{"compound": "Sc2Hf3B2C4", "space_group": "P6_3/mmc, #194", "system": "species: O2", "method": "r²SCAN", "−ΔE_rxn for O2 uptake [eV per molecule]": 12.13, "first-step gravimetric O2 capacity [%]": 1.3}
{"compound": "Ba2La8Al2Sb2O3", "space_group": "I4/mmm, #139", "system": "species: O2", "method": "r2SCAN+rVV10", "−ΔE_rxn for O2 uptake [eV per molecule]": 12.34, "first-step gravimetric O2 capacity [%]": 0.8}
{"compound": "Zr3WRe5", "space_group": "R-3, #148", "system": "species: O2", "method": "r²SCAN", "−ΔE_rxn for O2 uptake [eV per molecule]": 10.70, "first-step gravimetric O2 capacity [%]": 1.2}